DFT results

bare Ru(0001), reaction CoCp2 → Co(C5H5)* + C5H5* (CoCp2 = bis(cyclopentadienyl)cobalt), 1.01 nm² cell by r2SCAN+rVV10 (remark: this method missed its lab check on barriers; a higher saddle may lie on the way; an unconfirmed saddle) => activation barrier (from the adsorbed state) 0.37 eV, transition-state energy (relative to the separated reactants) -1.55 eV
hydrogen-covered silicon (110) surface, reaction SnCl4(g) + H* → SnCl3* + HCl(g) (exchange with a surface group; the two bonds swap partners) at a surface Si atom, lateral cell area of 1.25 nm² by HSE06-D3(BJ)//r2SCAN+rVV10 with a CCSD(T) cluster correction (remark: not checked against measurements) => activation barrier (from the adsorbed state) 2.19 eV, transition-state energy (relative to the separated reactants) 1.77 eV, reverse barrier (from the adsorbed products) 2.22 eV, overall barrier (largest rise from any state to a later one, desorption included) 2.19 eV
amorphous SiO2 with 4.1 OH/nm², reaction O-H* + O-Sn(NMe2)3* → (O)2Sn(NMe2)2* + HNMe2 (later ligand exchange; following O-H* + Sn(NMe2)4 → O-Sn(NMe2)3* + HNMe2; the grafted Sn is bonded to one O of the surface), lateral cell area of 1.45 nm² by HSE06-D3(BJ)//r2SCAN+rVV10 (remark: r2SCAN+rVV10 missed its lab check on barriers; one patch of a glass that a learned potential made) => activation barrier 0.47 eV, reverse barrier (from the adsorbed products) 0.81 eV, overall barrier (largest rise from any state to a later one, desorption included) 0.82 eV
amorphous Si3N4 with 4.3 NH2 and 4.3 NH per nm², reaction W(CO)6 → W(CO)5* + CO, 1.16 nm² cell by optB88-vdW//r2SCAN+rVV10 (remark: r2SCAN+rVV10 missed its lab check on barriers; its edge-sharing tetrahedra may be unusually reactive; one patch of a glass that a learned potential made; the slab has a lower form) => activation barrier (from the adsorbed state) 1.25 eV, transition-state energy (relative to the separated reactants) 0.57 eV
bare alpha-Al2O3(0001), ligand transfer O* + CCl4 → O-CCl3* + Cl*, which hands Cl to a top Al atom (originally bonded to 3 O), A = 1.37 nm² per surface cell by r2SCAN+rVV10 (remark: not checked against measurements; the saddle may be that of another motion) => activation barrier (from the adsorbed state) 0.44 eV, transition-state energy (relative to the separated reactants) -0.30 eV, overall barrier (largest rise from any state to a later one) 0.44 eV
2×1 reconstruction of the clean Si(001) surface, reaction BH3(g) → BH2* + H* (dissociative adsorption; BH2 goes to the Ge atom and H to the Si atom) at the two atoms of one dimer (bare Si and bare Ge), lateral cell area of 2.36 nm² by rev-vdW-DF2//r2SCAN+rVV10 (remark: r2SCAN+rVV10 missed its lab check on barriers) => activation barrier (from the adsorbed state) 0.11 eV, transition-state energy (relative to the separated reactants) -1.47 eV
amorphous HfO2 with 6.7 OH/nm², reaction C4H12NOSi* + H* → C4H13NOSi at a full inhibitor layer of bis(dimethylamino)dimethylsilane (bound by SiMe2(NMe2)2 + H* → SiC4H12N* + C2H7N; 1.7 per nm²), slab cell with a surface area of 1.19 nm² by optB88-vdW//r2SCAN+rVV10 (remark: r2SCAN+rVV10 missed its lab check on layers' densities and losses; one patch of a glass that a learned potential made) => activation barrier 1.05 eV, reaction energy (to the adsorbed products) 0.99 eV, reaction energy (to the separated products) 2.71 eV, desorption energy of the gaseous product 1.72 eV
amorphous InGaZnO4, reaction In-O + H2O → In-OH + H-O of one molecule with one In-O bond, at one 2.19 Å bond picked as typical, with the attacked In bonded to 6 O, and the leaving O to 4 In at angles of 108°, 112° and 139° to the bond by r2SCAN on r2SCAN+rVV10 geometries (remark: barely checked against measurements; a learned potential made the glass; other bonds change too; probably about 0.2 eV too low, to judge by coupled cluster on molecules; the search is unsure in glasses with a metal; includes the molecule's move from another atom, where it may react more easily; the attacked bond doesn't fully break) => activation barrier (from the molecule's lowest state beside the bond) 0.96 eV